Calculated properties

formula	space group	system	theory	calculated band-gap energy [eV]	experiment
Cu4Ca4SbAs3	I4mm	pressure: 5 GPa	r2SCAN+D4	0.00	-
RbCdP	P-6m2	on the lattice of CsCdP	hybrid DFT (HSE06)	0.61	-
GaInCdSe2Te2	C2	-1.2% [001] uniaxial strain	AM05	0.93	-
Li2RhIn	F-43m	on the lattice of Li2AgIn	HISS	0.00	-
SiC	P42/mnm	-	GW (G0W0@HSE06)	3.23	SiC (hexagonal, c = 1.5117 nm, P63mc): band gap 2.86 eV (300 K)
silver aluminum bismuth telluride (AgAl3Bi2Te2)	P-4m2	-	hybrid DFT (HSE06)	0.70	-
InLuP2O8	I-4m2	-	hybrid DFT (HSE06)	5.49	-
Sb2Se2Te	C2/m	-	LDA (VWN)	0.33	-
C3IN	P21/m	-	r2SCAN+D3(BJ)	3.32	-
AlIn2P2As	P3m1	-	TM	1.28	-
BaSrAuSb	F-43m	-	hybrid DFT (HSE06)	0.93	-
sodium copper fluoride (NaCuF6)	R-3m	pressure: 1.5 GPa	hybrid DFT (HSE06)	2.31	-
Ta2W4Mo	R-3m	+1.6% uniaxial strain along [0001], other dimensions held	DFT-PBEsol	0.00	-
AlTe	R-3m	-0.75% biaxial strain in the (0001) plane	GW (G0W0@PBEsol)	1.68	-
silicon diselenide	I-42d	pressure: 1.5 GPa	DD-RSH-CAM	3.50	SiSe2 (phase not stated) at ambient pressure: band gap 2.4 eV
PbGeSnSSe2	Amm2	-	B1WC	0.50	-
intermetallic NiCu2In4	R-3m	+1% equibiaxial strain in (0001)	DFT-PBEsol	0.00	-
cesium aluminum telluride (CsAlTe2)	C2	cell parameters taken from CsGaTe2	B3PW91	3.41	-
intermetallic Cd3Ag	Cmmm	-	DFT (r2SCAN)	0.00	-
calcium scandium antimonide (CaScSb)	P4/nmm	-	hybrid DFT (HSE06)	0.00	-
CoPdSn2	P-3m1	on the lattice of CoCuSn2	DFT (LDA)	0.00	-
beryllium telluride	R-3m	-	r2SCAN+D3(BJ)	2.21	BeTe (F-43m): band gap 2.8 eV (indirect)
Hf2InN	R3m	-	HSE12s+SOC	0.00	-
strontium magnesium palladium germanide (SrMgPdGe2)	I-4m2	+3% [100]/[001] shear strain	HSE03	0.00	-